Simulation summary

4H-SiC(11-20) with 14.9 H per nm² adsorbed onto the initially bare surface, removal of one surface atom as SiH4(g), surface area of 1.07 nm² per cell by r2SCAN+rVV10 (remark: not checked against measurements; an upper bound) -> E_removal (easiest site found, any ligands from the surface) 7.78 eV
Ge(100)-(2×1) with mixed OH/H termination, one OH and one H on every dimer, all OH on a common side of the row, removal of one surface atom as GeH(g), surface area of 1.28 nm² per cell by HSE06//r2SCAN+rVV10 (remark: not checked against measurements; an upper bound) -> E_removal (easiest site found, any ligands from the surface) 5.51 eV